First-principles data

Crystal & Symmetry & System & Method & Theoretical smallest direct gap [eV] \\
\hline
(0 1 0)-oriented ordered CdS$_{0.5}$Te$_{0.5}$ surface & Pmc2$_{1}$ & t$_{film}$ = 7.5 Å & HSE06 hybrid DFT & 1.704 \\